{"formula": "Sr2Pd6ZnSi", "sg": "C2/m", "xc": "DFT-r2SCAN", "Zn quadrupolar coupling magnitude [MHz]": 28.0, "maximum zinc nuclear quadrupole resonance (NQR) frequency [MHz]": 8.29, "principal component of the electric field gradient at the silicon site [×10²¹ V/m²]": -4.69, "ηQ(Si)": 0.02}
{"formula": "CaNiGe3", "sg": "Cmmm", "xc": "DFT-r2SCAN", "Ni quadrupolar coupling magnitude [MHz]": 17.8, "maximum nickel nuclear quadrupole resonance (NQR) frequency [MHz]": 9.08}